We ran r2SCAN meta-GGA on TiAuZn [P6̄m2] and found that its magnetic moment per atom is 0.0 Bohr magnetons per atom.
When KNaNpO3 [P21/m] is calculated with r2SCAN meta-GGA, the magnetic moment per atom is 0.5 Bohr magnetons per atom.
When La₃Au₂ [C2/m] is calculated with r2SCAN meta-GGA, the magnetic moment per atom is 0.0 Bohr magnetons per atom.
When CaRuCl₆ [C2/m] is calculated with r²SCAN+rVV10, the magnetic moment per atom is 0.0 Bohr magnetons per atom.
We ran r2SCAN meta-GGA on MgTaMn4 [F-43m] and found that its magnetic moment per atom is 0.0 Bohr magnetons per atom.
When HgTi₂Br₆ [C2/m] is calculated with r²SCAN+U+rVV10, the magnetic moment per atom is 0.2 Bohr magnetons per atom.
When Zr₅TiZn₃ [P6₃/mcm] is calculated with r2SCAN meta-GGA, the magnetic moment per atom is 0.0 Bohr magnetons per atom.
When NiPt [Cmcm] is calculated with r2SCAN meta-GGA, the magnetic moment per atom is 0.7 Bohr magnetons per atom. Experimentally, NiPt (disordered, Fm-3m) has a saturation moment per atom of 0.25 μB (disordered, vibrating sample magnetometer).